First-principles data

L10 PtV by DFT-r2SCAN -> softest optical mode frequency at q = 0 (negative if unstable) 171.2 cm-1, average linear thermal expansion coefficient at room temperature 8.115 10⁻⁶/K, basal-plane linear expansion coefficient α$_⊥$ at room temperature 7.407 10⁻⁶/K, linear thermal expansivity along c at room temperature 9.532 10⁻⁶/K, Grüneisen parameter at room temperature 2.292
CdSrAsI (R$\bar{3}$m), on the lattice of SrZnAsI by r²SCAN+rVV10 -> calculated lowest direct bandgap 1.620 eV